Computed values

When MgMn<sub>3</sub>TiO<sub>8</sub> in C2/m, No. 12 is calculated with r2SCAN+U, the maximum integrated spin magnetization within an atomic sphere is 4.26 Bohr magnetons. We ran r²SCAN on RhRuTaO<sub>6</sub> in P4<sub>2</sub>nm, No. 102 and found that its maximum integrated spin magnetization within an atomic sphere is 0.99 Bohr magnetons and its energy difference E<sub>non</sub>-AM − E<sub>AM</sub> between the most stable non-altermagnetic and altermagnetic orders is -15 meV per magnetic atom.